According to PET-OMat-S (machine-learned potential), TaTi3Ru2Rh2Co4Al4 in Fmm2 has a bulk modulus B of 192 GPa.
According to r²SCAN, the (110) face of Ti2Pd3 in Cmcm (13.3 Å thick film) has an E_surf of 1.8 J/m².
At the HSE level, a neutral oxygen-site vacancy (6-fold site) in Ba3SrFe2O9 in P-3m1 (45-atom supercell) (remark: not the ground state) shows a calculated widest gap in the density of states around E_F of 1.383 eV, a calculated E_gap (HOMO-LUMO) of 1.383 eV, a total spin magnetic moment of the cell of 20 Bohr magnetons and a maximum site-projected spin moment of 3.188 Bohr magnetons.
According to GGA-PBEsol, the (110) face of La3Pt3P2 in Cmcm (7.8 Å thick film) has an E_surf of 1.4 J/m².